Computed values

r2SCAN+rVV10 run on dehydrated a-SiO₂ (1.4 free OH nm⁻², strained and exposed Si), reaction Ru(tmm)(CO)3 → Ru(tmm)(CO)2* + CO (Ru(tmm)(CO)3 = tricarbonyl(trimethylenemethane)ruthenium), cell footprint 1.45 nm² (remark: one patch of a glass that a learned potential made; the slab has a lower form) finished: length of the new Ru-O bond in the product = 2.28 Å